Cr3KO6 (C2/m) / r2SCAN+U / magnetization M 0.70 μB/atom